* zircon (ZrSiO4), pair made of hydrogen in an interstitial position and a vacant oxygen site, charge -1: DFT-r2SCAN (remark: such values missed their lab check) initial-state O 1s BE shift vs. pristine bulk (one atom, 2.3 Å from defect center) -0.20 eV, initial-state O 1s BE shift vs. pristine bulk (one atom, 2.4 Å from defect center) -0.41 eV, initial-state O 1s BE shift vs. pristine bulk (one atom, 2.6 Å from defect center) -0.31 eV, initial-state O 1s BE shift vs. pristine bulk (one atom, 2.7 Å from defect center) -0.42 eV, initial-state O 1s core-level binding-energy shift relative to the perfect crystal (single atom 2.8 Å from the defect center, lower value of the 2 inequivalent sites at that distance) -0.51 eV, initial-state ΔE_B(O 1s) w.r.t. perfect crystal (one atom at r = 2.8 Å from defect center, higher-valued of 2 site types at this r) -0.10 eV
* monoclinic ZrO2 (space group P21/c), Al on Zr's site next to Hf on Zr's site, charge -1: DFT-r2SCAN (remark: such values missed their lab check) initial-state O 1s BE shift vs. pristine bulk (one atom, 1.2 Å from defect center) -0.42 eV, initial-state O 1s BE shift vs. pristine bulk (one atom, 1.3 Å from defect center) -0.45 eV, initial-state O 1s BE shift vs. pristine bulk (one atom, 2.4 Å from defect center) -0.22 eV, initial-state O 1s BE shift vs. pristine bulk (one atom, 2.5 Å from defect center) -0.41 eV, initial-state O 1s BE shift vs. pristine bulk (one atom, 2.6 Å from defect center) -0.12 eV, initial-state O 1s BE shift vs. pristine bulk (one atom, 2.7 Å from defect center) -0.32 eV
* monoclinic HfO2, pair made of indium replacing hafnium and fluorine replacing oxygen, charge -2, on the O site with 3 Hf at 2.04 to 2.14 Å: DFT-r2SCAN (remark: such values missed their lab check) initial-state ΔE_B(O 1s) w.r.t. perfect crystal (one atom at r = 4.1 Å from defect center, higher-valued of 2 site types at this r) -0.50 eV
* ordered Hf0.5Zr0.5O2 (space group Pc, #7), pair made of yttrium replacing hafnium and carbon replacing oxygen, polar orthorhombic phase, Hf and Zr in alternate (001) planes, charge +1, on the O site with 2 Zr at 2.04 to 2.16 Å and 1 Hf at 2.13 Å: DFT-r2SCAN (remark: such values missed their lab check) initial-state O 1s BE shift vs. pristine bulk (one atom, 4.0 Å from defect center) 0.07 eV